Computed values

isolated slab with 6 metal-atom layers built from bulk P42/nmc Hf0.5Zr0.5O2 in the (110) orientation, 2 H2O adsorbed on each side of the slab per 26 Å² cell, Hf and Zr on alternating planes, indexed to a 3.6 × 3.6 × 5.2 Å bulk cell / LDA on r2SCAN+rVV10 geometries (remark: not checked against measurements; it may have no barrier to the lower form; sensitive to the arrangement of H; only metastable) / magnitude of the vacuum potential step across the slab: 0.01 eV
free-standing (010) slab of polar orthorhombic (Pca21) HfO2 with 6 cation layers, polar axis ∥ c, double-sided H2O adsorption at 2 per 26 Å² per face / LDA on r2SCAN+rVV10 geometries (remark: not checked against measurements; sensitive to the arrangement of H) / magnitude of the vacuum potential step across the slab: 0.00 eV
freestanding ZrO2 membrane with (-111) faces and 2 cation layers, derived from the monoclinic P21/c polymorph, double-sided H2O adsorption, 4 per side per 44 Å² cell / r2SCAN+rVV10 (remark: not checked against measurements; some molecules are loosely bound and turn easily; sensitive to the arrangement of H) / magnitude of the vacuum potential step across the slab: 0.00 eV / ΔIP vs. bare film (bulk VBM reference, mean of both surfaces): -1.44 eV
freestanding (11-20)-oriented α-Ga2O3 (corundum structure, R-3c) film 6 cation layers thick, reference cell for hkl: 5.0 × 5.0 × 13.4 Å, adsorbate loading per face: 4 H2O per 39 Å² / r2SCAN on r2SCAN+rVV10 geometries (remark: not checked against measurements; some molecules are loosely bound and turn easily; sensitive to the arrangement of H) / magnitude of the vacuum potential step across the slab: 0.03 eV
freestanding (11-20)-oriented film of wurtzite ZnO (P63mc, 10 cation layers thick), double-sided H2O adsorption, 1 per side per 29 Å² cell / r2SCAN+rVV10 (remark: not checked against measurements; sensitive to the arrangement of H) / magnitude of the vacuum potential step across the slab: 0.00 eV / ΔIP vs. bare film (bulk VBM reference, mean of both surfaces): 0.09 eV
6-cation-layer unsupported (001) slab of anatase TiO2 (space group I41/amd), 2×2 surface unit cell, area 57 Å², NH3 adsorbed on both sides, 3 on each / r2SCAN on r2SCAN+rVV10 geometries (remark: not checked against measurements; sensitive to the arrangement of H) / magnitude of the vacuum potential step across the slab: 0.57 eV
a free-standing (100) film of 6 cation layers cut from θ (C2/m) Al2O3, indexed on a 11.8 × 2.9 × 5.6 Å cell, 2×1 cell, with 1 H2O taken up on each face per 33 Å² cell / LDA on r2SCAN+rVV10 geometries (remark: not checked against measurements; sensitive to the arrangement of H) / magnitude of the vacuum potential step across the slab: 0.01 eV
freestanding (11-20)-oriented film of wurtzite AlN (P63mc, 10 cation layers thick), double-sided H2O adsorption, 1 per side per 27 Å² cell / r2SCAN+rVV10 (remark: not checked against measurements; sensitive to the arrangement of H) / magnitude of the vacuum potential step across the slab: 0.00 eV / ΔIP vs. bare film (bulk VBM reference, mean of both surfaces): 0.15 eV
freestanding (10-10)-oriented film of wurtzite GaN (P63mc, 6 cation layers thick), 2×1 surface unit cell, area 33 Å², H2O adsorbed on both sides, 1 on each / LDA on r2SCAN+rVV10 geometries (remark: not checked against measurements; sensitive to the arrangement of H) / magnitude of the vacuum potential step across the slab: 0.00 eV